According to r²SCAN+rVV10, methoxo(methyl)bis(methylcyclopentadienyl)hafnium adsorbed on a full inhibitor layer of butanal (bound by butanal → C4H7O* + ½ H2; 3.8 per nm²), less one molecule per cell, on bare Ru(0001) surface (1.57 nm² cell) (remark: not checked against measurements) has an energy change on adsorption of the intact molecule (negative if bound) of -1.19 eV. At the optB88-vdW//r²SCAN+rVV10 level, bis(ethylcyclopentadienyl)ruthenium adsorbed on a full inhibitor layer of butyltrihydroxysilane (bound by Si(nBu)(OH)3 + H* → SiC4H11O2* + H2O; 2.8 per nm²), less one molecule per cell, on amorphous SiO2 surface with an OH density of 4.1 nm⁻² (1.45 nm² cell) (remark: not checked against measurements; one patch of a glass that a learned potential made; the slab has a lower form) shows an energy change on adsorption of the intact molecule (negative if bound) of -1.38 eV.